First-principles data

## C₁₀H₆Se₂ (space group P1̄)
TM results
remark: doubtful: it includes the strain energy of another functional's geometry
formation enthalpy: 0.08 eV per atom

## AgSn₂Sb (space group R3̄m), biaxial ε∥ = -1.5%, (0001) plane
LDA results
near-Fermi-level density of states (DOS, window half-width ≈ 0.2 eV): 0.434 states/eV per atom
avg. Fermi velocity vF: 9.412 10⁵ m/s
E_strained − E_unstrained: 1.537 meV per atom
mean in-plane stress (negative in compression): -0.606 GPa

## Ta₅WCo₄ (space group P4/mmm), at 3 GPa
rev-vdW-DF2 results
near-Fermi-level density of states (DOS, window half-width ≈ 0.2 eV): 1.069 states/eV per atom

## Nb₂WS₂Se₄ (space group P3m1)
r²SCAN+D3(BJ) results
near-Fermi-level density of states (DOS, window half-width ≈ 0.2 eV): 0.579 states/eV per atom